Formula & Case & Method & Remark & Result \\
\hline
substitutional C at the O site with added H near the interface between amorphous Al₂O₃ and bixbyite In₂O₃(001) & in the bixbyite In₂O₃ region, d = 6.2 Å from interface 1 & HISS & one site in one model; includes a wider rearrangement of the stack; an unsure charge correction; its depth differs with its charge; the passivant doesn't stay bonded at the defect; not checked against measurements & reaction energy ΔE for passivation with a reservoir of H₂ molecules and the Fermi level in the middle of the bixbyite In₂O₃ band gap (exothermic if ΔE < 0) -0.49 eV \\
regular Ge-Ge bond with added H near the interface of GeO₂ on Ge(001) & Ge side of interface 1, d = 1.1 Å & HSE06 & one site in one model; the passivant doesn't stay bonded at the defect; the defect moves or rebonds away from this site; includes a wider rearrangement of the stack; not checked against measurements & passivation reaction energy referenced to molecular H₂ (EF at Ge mid-gap, negative = exothermic) 0.01 eV \\
H-decorated O vacancy near the interface of amorphous Al₂O₃ on amorphous InGaZnO₄ & 0.4 Å into the a-Al₂O₃ from interface 2 & r²SCAN & one site in one model; the defect moves or rebonds away from this site; an unsure charge correction; a lower structure may be missing; the passivant doesn't stay bonded at the defect; its depth differs with its charge; not checked against measurements & passivation reaction energy at the midgap Fermi level of amorphous InGaZnO₄, chemical potential set by H₂ molecules (negative if exothermic) -1.53 eV \\
O-vacancy defect with 2 added H near the interface of amorphous SiO₂ on amorphous InGaZnO₄, model 2 & 5.7 Å into the a-SiO₂ from interface 2 & r²SCAN & one site in one model; includes a wider rearrangement of the stack; the passivant doesn't stay bonded at the defect; an unsure charge correction; its depth differs with its charge; not checked against measurements & passivation reaction energy at the midgap Fermi level of amorphous InGaZnO₄, chemical potential set by H₂ molecules (negative if exothermic) -0.69 eV \\
N on Si's site with added H near the interface of pseudomorphic Si0.75Ge0.25 on Si(001) & 7.2 Å into the Si from interface 1 & HISS & one site in one model; not checked against measurements & passivation energy ΔE_pass w.r.t. molecular H₂ at EF − E_VBM = Eg/2 in Si₀.₇₅Ge₀.₂₅ (< 0 if exothermic) -0.73 eV \\
N on Si's site with added H near the interface of Si3N4 on Si(001) & 9.0 Å into the Si from interface 2 & r²SCAN & one site in one model; the passivant doesn't stay bonded at the defect; not checked against measurements & passivation reaction energy referenced to molecular H₂ (EF at Si mid-gap, negative = exothermic) -0.67 eV \\
F on N's site with added H near the interface of Si3N4 on the polar faces of GaN & Ga-face GaN(0001)/Si₃N₄, interface no. 1, 6.1 Å on the GaN side & HSE06 & one site in one model; not checked against measurements & passivation energy ΔE_pass w.r.t. molecular H₂ at EF − E_VBM = Eg/2 in GaN (< 0 if exothermic) 0.78 eV \\
a C vacancy with added H near the interface of nitrided SiO2 on the polar faces of 4H-SiC & 3.8 Å into the 4H-SiC from interface 1, the Si face, (0001), of 4H-SiC against nitrided SiO2 & r²SCAN & one site in one model; not checked against measurements & reaction energy of defect passivation against molecular H₂, with the Fermi level half the band gap above the 4H-SiC valence band edge (positive if endothermic, negative if exothermic) -0.27 eV \\
N on O's site with added H near the interface of amorphous Al2O3 on β-Ga2O3(-201) & 1.1 Å into the β-Ga2O3 from interface 1 & HSE06 & one site in one model; not checked against measurements & passivation reaction energy (negative if exothermic) exchanging atoms with H2 molecules (Fermi level at mid-gap of β-Ga2O3) -1.97 eV \\
a Ga vacancy with added 3 H near the interface of Al2O3 on As-terminated In0.5Ga0.5As(001) & 5.4 Å into the In0.5Ga0.5As from interface 1, the upper As-terminated (001) face of In0.5Ga0.5As against Al2O3 & r²SCAN & one site in one model; the defect moves or rebonds away from this site; not checked against measurements & passivation energy ΔE_pass w.r.t. molecular H₂ at EF − E_VBM = Eg/2 in In₀.₅Ga₀.₅As (< 0 if exothermic) -0.99 eV \\
(V_O + H) near the interface of β-Ga₂O₃(-201) with overlying amorphous SiO₂ & interface 1, 1.0 Å deep in β-Ga₂O₃ & HSE06 & one site in one model; a nearby site is lower; a lower state of another sort isn't counted; the passivant doesn't stay bonded at the defect; includes a wider rearrangement of the stack; its depth differs with its charge; not checked against measurements & passivation reaction energy (negative if exothermic) exchanging atoms with H2 molecules (Fermi level at mid-gap of β-Ga2O3) -2.19 eV \\